Calculated properties

compound  symmetry  system  measured  theory  result
ZnO  -  (11-20) biaxial strain, ε = +1.6%  unstrained ZnO (P63mc): band gap = 3.2 eV (300 K)  HSE06  calculated electronic band gap 2.24 eV
Sc3Ru2Ga  P4/mmm, #123  -  -  HSE06  density of states within about 0.2 eV of the Fermi energy 0.357 states/eV per atom
FrCsAt2  P4/mmm  -0.8% biaxial strain in the (001) plane  -  r2SCAN  static dielectric constant ε0 7.3
AgCuAl4  P4/mcc  -  -  PET-MAD-S 1.6 (machine-learned potential)  average volume per atom 16.0 Å^3/atom
KNaBaSn  F-43m, #216  -  -  B1WC  average volume per atom 34.6 Å^3/atom
Co6Zn3Sn2Pb  Immm, #71  -  -  r2SCAN  density of states within about 0.4 eV of the Fermi energy 0.679 states/eV per atom; DOS spin polarization near EF -26.15 %; highest phonon frequency at q = 0 for the cell used in the calculation 233.0 cm^-1; max. atomic spin moment ms 0.801 μ_B; mixing energy relative to Co2ZnSn and Co2ZnPb in the Fm-3m structure 1.724 meV/atom
YCuOSe  P4/nmm, #129  -  -  LDA (VWN)  hole eff. mass (directional harmonic avg.) 0.517 m_e
WPdSi2  P4/mmm, #123  -  -  PET-OMAD-S (machine-learned potential)  heat of formation -0.26 eV atom⁻¹